Calculated properties

Calculations on a film with its surfaces parallel to the (101̄0) planes of Ti₆SnSb₂ (about 12 Å thick (on the ordered crystal's own axes), with Ta for the outermost Ti) with DFT-PBEsol yield a workfunction of 4.20 eV.

Calculations on a film with its surfaces parallel to the (001) planes of EuCrO₃ (about 8 Å thick) with DFT-r2SCAN (remark: not the ground state) yield a workfunction of 4.77 eV.

Calculations on the (110) surface of Sc2NiIn2Sn4 (space group Cmmm) (12.4 Å film) with SG4 yield a workfunction of 3.92 eV.

Calculations on a (112̄0) slab of CaScB₄ (space group P6/mmm) (7.9 Å film) with DFT (LDA) yield a workfunction of 3.50 eV.

Calculations on a (010) slab of La₂ZnSi (space group P2₁/m) (6.2 Å film) with r²SCAN+SOC yield a workfunction of 2.84 eV.

Calculations on a (100) slab of TiPtO₄ (space group I4₁md) (9.7 Å film) with DFT-r2SCAN yield a workfunction of 6.93 eV.

Calculations on a film with its surfaces parallel to the (100) planes of MnAl (about 8 Å thick (on the ordered crystal's own axes), with In for the outermost Al) with DFT (LDA) yield a workfunction of 4.62 eV.

With DFT-r2SCAN, we obtain for the (101) surface of W4Ir5Zn (space group P4/mmm) (11.0 Å film) a workfunction of 4.47 eV.